Computed values

When Mo solute in RhSi (rhodium silicide) (#62) (chemical potentials bounded by the elemental phases or spontaneous vacancy formation, competing compounds not considered) is calculated with RPBE on r²SCAN geometries (remark: the same calculation in r2SCAN missed its lab check; this route is in doubt), the equilibrium activation energy of diffusion by Rh vacancies, from its most stable site (Rh-rich) is 5.11 eV and the equilibrium activation energy of diffusion by Rh vacancies, from its most stable site (Si-rich) is 3.47 eV. When Mo solute in Rh-Al compound RhAl (#221) (chemical potentials bounded by the elemental phases or spontaneous vacancy formation, competing compounds not considered) is calculated with r²SCAN (remark: this method missed its lab check), the equilibrium activation energy of diffusion by Rh vacancies, from its most stable site (Rh-rich) is 5.86 eV, the equilibrium activation energy of diffusion by Al vacancies, from its most stable site (Rh-rich) is 3.07 eV, the equilibrium activation energy of diffusion by Rh vacancies, from its most stable site (Al-rich) is 3.57 eV and the equilibrium activation energy of diffusion by Al vacancies, from its most stable site (Al-rich) is 7.91 eV.